DFT results

r2SCAN run on PbGeSi14 (P-42m), neutral Ge interstitial, 32-atom cell, from the pure elements (remark: doubtful: it includes the strain energy of another functional's geometry) finished: E_form = 3.20 eV
optB88-vdW run on rhombohedral ordered Cd₀.₅Zn₀.₅Te (R3m), neutral point defect Teᵢ, 28-atom host supercell, chemical potentials taken from the elemental phases (remark: doubtful: it includes the strain energy of another functional's geometry) finished: E_form = 1.86 eV
PBEsol run on hexagonal HfZr₃Nb₂N₆ (P6̄m2), neutral point defect V_{N} (site 1 of 3), 48-atom host supercell, chemical potentials taken from the elemental phases finished: E_form = 3.54 eV
PBEsol run on monoclinic GaAlO₃ (Cm), neutral point defect V_{Ga} (6-fold site), 30-atom host supercell, chemical potentials taken from the elemental phases finished: E_form = 9.61 eV
PET-MAD-S 1.6 (machine-learned potential) run on pyrite-type NiAs2 (Pa-3), neutral As vacancy, 24-atom cell, As-rich finished: E_form = 2.14 eV
r2SCAN+D3(BJ)-ATM run on monoclinic CdZn₅Se₅Te (Cm), neutral point defect Seᵢ, 36-atom host supercell, chemical potentials taken from the elemental phases finished: E_form = 1.90 eV
MACE-MPA-0 (machine-learned potential) run on tetragonal WGeSi (I4mm), neutral point defect Hᵢ, 27-atom host supercell, chemical potentials taken from the elemental phases finished: E_form = 0.99 eV
PET-MAD-S 1.6 (machine-learned potential) run on orthorhombic RuB₂, neutral point defect V_{B}, 24-atom supercell, B-rich conditions finished: E_form = 1.58 eV
SevenNet-l3i5+D3(BJ) (machine-learned potential) run on trigonal Se, neutral point defect Seᵢ, 27-atom host supercell, chemical potentials taken from the elemental phases finished: E_form = 0.95 eV
LDA run on orthorhombic LiGaS₂, neutral point defect V_{S} (site 2 of 2), 32-atom host supercell, chemical potentials taken from the elemental phases (remark: doubtful: it includes the strain energy of another functional's geometry) finished: E_form = 3.07 eV
PBEsol run on monoclinic ordered TiSi₀.₈₇₅Ge₀.₁₂₅ (P2/m), neutral point defect V_{Ti} (site 2 of 4), 32-atom host supercell, chemical potentials taken from the elemental phases finished: E_form = 1.68 eV
r2SCAN+rVV10 run on Ru4GeSi3 (R3), neutral Ge vacancy, 32-atom cell, from the pure elements (remark: doubtful: it includes the strain energy of another functional's geometry) finished: E_form = 2.49 eV
PBE+D3(BJ) run on rhombohedral SnPt₂Se₆ (R3̄), neutral point defect Se_{Sn}, 36-atom host supercell, chemical potentials taken from the elemental phases finished: E_form = 1.72 eV
PET-MAD-S 1.6 (machine-learned potential) run on rhombohedral ordered Si₀.₅Ge₀.₁₂₅Sn₀.₃₇₅ (R3m), neutral point defect Si_{Ge}, 32-atom host supercell, chemical potentials taken from the elemental phases finished: E_form = 0.16 eV
MACE-MPA-0 (machine-learned potential) run on W3MoS7Se (P3m1), neutral Mo vacancy, 48-atom cell, from the pure elements (remark: doubtful: it includes the strain energy of another functional's geometry) finished: E_form = 5.23 eV
PBEsol run on trigonal Cd₃Be₃S₅Se (P3m1), neutral point defect V_{Cd} (site 2 of 3), 36-atom host supercell, chemical potentials taken from the elemental phases finished: E_form = 3.03 eV
PET-OMat-S+D3(BJ) (machine-learned potential) run on rhombohedral ZnSiN₂ (R3m), neutral point defect Liᵢ, 28-atom host supercell, chemical potentials taken from the elemental phases finished: E_form = -0.13 eV
PBE+D3(BJ) run on Mo2SSe3 (P3m1), neutral S interstitial, 24-atom cell, from the pure elements finished: E_form = 2.65 eV
PBEsol run on CdHgSSe (R3m), neutral Cd interstitial, 28-atom cell, from the pure elements finished: E_form = 1.43 eV
MACE-MPA-0 (machine-learned potential) run on trigonal YIn₂N₃ (P3̄m1), neutral point defect V_{N} (next to 3 In and 3 Y), 24-atom host supercell, chemical potentials taken from the elemental phases finished: E_form = 1.98 eV
PBE run on monoclinic Mg₅ZnO₆ (C2/m), neutral point defect V_{Mg} (site 3 of 3), 24-atom host supercell, chemical potentials taken from the elemental phases finished: E_form = 7.91 eV
PBE run on cubic YB₆ (Pm3̄m), neutral point defect V_{B}, 28-atom supercell, Y-rich conditions finished: E_form = 2.34 eV
r2SCAN run on rhombohedral HfTa₃C₄ (R3̄m), neutral point defect Hf_{Ta}, 32-atom supercell at +3% equibiaxial strain parallel to (111), pure elements as reservoirs (remark: doubtful: it includes the strain energy of another functional's geometry) finished: E_form = -1.16 eV
PBE+D3(BJ) run on 2H-NbSe₂ (P6₃/mmc), neutral point defect Seᵢ, 24-atom supercell, Nb-rich conditions finished: E_form = 3.04 eV